{"compound": "(001) CuCl2", "system": "reaction Cu* + 2 Cl* + NMe3(g) → Cu vacancy + CuCl2(NMe3)(g) at a top Cu atom (originally bonded to 4 Cl), cell area 1.67 nm²", "method": "HSE06-D3(BJ)//r²SCAN+rVV10", "remark": "not checked against measurements; a lower magnetic state may exist; its electronic state is in doubt", "total reaction energy per atom removed [eV]": 2.18}
{"compound": "β-ZrF4 (100) facet", "system": "reaction Zr* + 4 F* + 3 Hacac(g) → Zr vacancy + ZrF(acac)3(g) + 3 HF(g) at a top Zr atom (originally bonded to 6 F), cell area 1.54 nm²", "method": "RPBE//r²SCAN+rVV10", "remark": "r2SCAN+rVV10 missed its lab check on which materials etch", "total reaction energy per atom removed [eV]": 1.71}
{"compound": "surface site with coordination number 5 on α-AlF3(01-12)", "system": "reaction Al* + 3 F* + TMEDA(g) → Al vacancy + AlF3(TMEDA)(g) (TMEDA = tetramethylethylenediamine) at a top Al atom (originally bonded to 5 F), cell area 1.92 nm²", "method": "rev-vdW-DF2//r²SCAN+rVV10", "remark": "not checked against measurements", "total reaction energy per atom removed [eV]": 2.77}
{"compound": "(10-14) NiCl2", "system": "reaction Ni* + 2 Cl* + 2 CNCH3(g) → Ni vacancy + NiCl2(CNCH3)2(g) at a top Ni atom (originally bonded to 5 Cl), cell area 1.44 nm²", "method": "HSE06-D3(BJ)//r²SCAN+rVV10", "remark": "not checked against measurements; another spin state is close in energy", "total reaction energy per atom removed [eV]": 0.92}
{"compound": "fluorinated anatase TiO2(101) (10.3 F nm⁻²)", "system": "reaction Ti* + 4 F* + 4 Hhfac(g) → Ti vacancy + Ti(hfac)4(g) + 4 HF(g) at a top Ti atom (originally bonded to 4 O and 2 F), cell area 1.16 nm²", "method": "ωB97M-V//r²SCAN+rVV10", "remark": "r2SCAN+rVV10 missed its lab check on which materials etch", "total reaction energy per atom removed [eV]": 4.35}
{"compound": "LaF3 bulk phase", "space_group": "P-3c1", "system": "etch reaction LaF3(s) + 2 iPrOH(g) → LaF(OiPr)2(g) + 2 HF(g)", "method": "r²SCAN+rVV10", "total reaction energy per atom removed [eV]": 5.85}
{"compound": "NiF2 bulk phase", "space_group": "P42/mnm", "system": "etch reaction NiF2(s) + Hhfac(g) → NiF(hfac)(g) + HF(g)", "method": "HSE06-D3(BJ)//r²SCAN+rVV10", "remark": "only r2SCAN+rVV10 has a lab check's verdict", "total reaction energy per atom removed [eV]": 2.45}
{"compound": "clean amorphous Al2O3 surface", "system": "reaction Al* + 3 HCl(g) + pyridine(g) → Al vacancy holding 3 H + AlCl3(py)(g) (py = pyridine) at a top Al atom (originally bonded to 3 O), cell area 1.11 nm²", "method": "rev-vdW-DF2//r²SCAN+rVV10", "remark": "not checked against measurements; one patch of a glass that a learned potential made", "total reaction energy per atom removed [eV]": -3.61}
{"compound": "SrF2 bulk phase", "space_group": "Fm-3m", "system": "etch reaction SrF2(s) + H(Me2amd)(g) → SrF(Me2amd)(g) + HF(g) (Me2amd = N,N'-dimethylacetamidinate)", "method": "r²SCAN+rVV10", "total reaction energy per atom removed [eV]": 5.03}
{"compound": "amorphous HfOF2", "system": "reaction Hf* + 4 F* + 2 CH4(g) → Hf vacancy + HfF2(CH3)2(g) + 2 HF(g) at a top Hf atom (originally bonded to 6 F), 1.39 nm² cell", "method": "r²SCAN+rVV10", "remark": "this method missed its lab check on which materials etch; one site of one small amorphous model", "total reaction energy per atom removed [eV]": 7.65}
{"compound": "bulk Co crystal", "space_group": "P63/mmc", "system": "etch reaction Co(s) + 2 HCl(g) + 2 NH3(g) → CoCl2(NH3)2(g) + H2(g)", "method": "r²SCAN+rVV10", "remark": "another spin state is close in energy", "total reaction energy per atom removed [eV]": -1.44}
{"compound": "bulk PdCl2", "space_group": "Pnnm", "system": "etch reaction PdCl2(s) + CO(g) → PdCl2(CO)(g)", "method": "r²SCAN+rVV10", "total reaction energy per atom removed [eV]": 1.11}